Simulation summary

r2SCAN gives the (100) surface of In2Ga3AsSb4 [Imm2] (4.4 Å film) an ionisation energy of 4.92 eV.
LDA predicts that the (1 0 0) face of BeCd3S4 (beryllium cadmium sulfide) [I-42m, no. 121] (11.2 Å thick film) has an ionisation energy of 6.27 eV.
PBEsol predicts that lithium at the palladium position (LiPd) in Pd-Cu compound Pd2Cu3 [C2/m, no. 12] (1 in every 12 substituted) has a near-Fermi-level density of states (DOS, window half-width ≈ 0.4 eV) of 0.397 states/eV per atom.
r2SCAN+rVV10 gives the Co-Pt compound Co8Pt3 [C2/m, no. 12] (remark: doubtful: it includes the strain energy of another functional's geometry) a ΔE_f of -0.08 eV/atom.
PBEsol+DMFT predicts that the (0 1 0) face of Cr-Fe compound Cr2Fe [Fmmm, no. 69] (9.7 Å thick film) has a largest paramagnetic-state d-shell local moment at long times of 1.445 Bohr magnetons and a maximum instantaneous local moment of a d shell of 2.540 Bohr magnetons.
PBEsol predicts that a sheet of La2GeI2 has an ionisation energy of 4.82 eV.
LDA predicts that Zr8C5N3 [R-3m] has a near-Fermi-level density of states (DOS, window half-width ≈ 0.4 eV) of 0.238 states/eV per atom.
PBEsol gives the (0 1 0) face of Sr-Ga-Al compound Sr2Ga2Al [C2/m, no. 12] (9.2 Å thick film) an average nearest-neighbor distance of 2.866 Å, a film thickness measured between the outermost atomic centers of 7.133 Å and a shortest interatomic contact of 2.488 Å.
r2SCAN+SOC predicts that a freestanding sheet of Ta2S (tantalum sulfide) [P4/nmm, no. 129] (number of layers: 2) has an E_vac − E_F of 3.85 eV.
MACE-MPA-0 (machine-learned potential) predicts that cesium at the barium position (CsBa) in BaMn2Ge2 (barium manganese germanide) [I4/mmm, no. 139] (1 in every 5 substituted) has an energy of substitution of 2.23 eV.
r2SCAN gives niobium at the tantalum position (NbTa) in Ti-Ta-Co-Al compound TiTaCo2Al4 [Pmm2, no. 25] (1 in every 4 substituted) a unit-cell edge length a of 2.890 Å, a unit-cell parameter b of 4.319 Å, a lattice constant c of 8.976 Å, an average bond length at the dopant site (12 nearest neighbors) of 2.809 Å and a lattice volume change on a per-atom basis of 0.075 %.
HSE06 gives a neutral In vacancy in In4NPAs2 [P-42m] (32-atom cell, from the pure elements) (remark: doubtful: it includes the strain energy of another functional's geometry) a defect formation energy of 3.78 eV.
vdW-DF-C09 predicts that the (0 1 0) face of Ta-W-Mo compound Ta2W4Mo [Cm, no. 8] (9.0 Å thick film) has a near-Fermi-level density of states (DOS, window half-width ≈ 0.2 eV) of 0.753 states/eV per atom.
mBEEF predicts that the (1 0 0) face of Rh-Pd-Sn compound Rh2PdSn [I4/mmm, no. 139] (6.1 Å thick film) (remark: doubtful: it includes the strain energy of another functional's geometry) has a specific surface energy of 1.57 J/m2.
HLE17 gives the (100) surface of Mg2ZnO3 [Cmc21] (9.8 Å film) an ionisation energy of 6.92 eV.
HSEsol gives neutral lithium in an interstitial position (Li(i)) in RbO8 (rubidium oxide) [P4/mmm, no. 123] (simulation box of 36 atoms) a near-Fermi-level density of states (DOS, window half-width ≈ 0.4 eV) of 0.325 states/eV per atom.
rev-vdW-DF2 predicts that substitutional nickel (NiSi) (site 1 of 3) in open-framework silicon (Si24) (1 in every 36 substituted) has a calculated E_LUMO − E_HOMO of 0.000 eV.
rev-vdW-DF2 predicts that silicon at the titanium position (SiTi) in delta′-dititanium nitride (12.5% Si substitution) has a near-Fermi-level density of states (DOS, window half-width ≈ 0.4 eV) of 0.536 states/eV per atom.
HSE06 predicts that the (1 0 0) face of Nb-W-Rh compound Nb6WRh [I4/mmm, no. 139] (4.6 Å thick film) (remark: doubtful: it includes the strain energy of another functional's geometry) has a specific surface energy of 2.55 J/m2.
HSE06 gives the Zr-Pt-Ga-Bi compound Zr2Pt2GaBi [I-42d, no. 122] an electron effective mass of 0.73 m₀.
HSE06 gives platinum at the silver position (PtAg) in silver tetracyanoborate [P-43m, no. 215] (1 in every 4 substituted) (remark: doubtful: it includes the strain energy of another functional's geometry) an energy of substitution of 1.64 eV.
PBEsol predicts that copper at the tin position (CuSn) in tetragonal perovskite SnTiO3 (1 in every 8 substituted) has a net spin magnetic moment per cell of 1 Bohr magnetons and a max. atomic spin moment m_s of 0.544 Bohr magnetons.
r2SCAN predicts that a neutral missing barium atom (VBa) in Ba-Zn-Ga compound BaZn3Ga [I4mm, no. 107] (simulation box of 25 atoms) has a near-Fermi-level density of states (DOS, window half-width ≈ 0.4 eV) of 0.491 states/eV per atom.
r2SCAN predicts that a neutral iridium-on-magnesium antisite defect (IrMg) in Mg3Y3IrCuZn [P3, no. 143] (simulation box of 27 atoms) has a mean outward NN displacement Δr around the defect of -0.094 Å and a max. displacement of host atoms of 0.222 Å.